CrCeS3 (Pnma) / DFT-HSE06 / calculated E_gap: 0.99 eV
SnFe4Zr (F-43m) / DFT-HSE06 / calculated E_gap: 0.00 eV
GaCoLi2F8 (Cmmm) / DFT-HSE06 / calculated E_gap: 4.35 eV
GaAg3Mg (P2_1/c) / DFT-r2SCAN / calculated E_gap: 0.00 eV
C20H12ClFO2S (P-1) / DFT-HSE06 / calculated E_gap: 3.21 eV
LaH(CN2) (P2_1/m) / DFT-HSE06 / calculated E_gap: 4.13 eV
ZnCaBaTe3 (Cmcm) / DFT-HSE06 / calculated E_gap: 2.02 eV
Fe6O5F7 (P1) / DFT-HSE06 / calculated E_gap: 1.77 eV
CuSiF6·4H2O (P2_1/c) / r2SCAN+rVV10 / calculated E_gap: 1.79 eV
InFe2Ba3O8 (P-3m1) / DFT-HSE06 / calculated E_gap: 0.10 eV
VU2Na3Se6 (C2/m) / DFT-HSE06 / calculated E_gap: 0.69 eV
RbNaB2H8 (P3m1) / DFT-HSE06 / calculated E_gap: 7.47 eV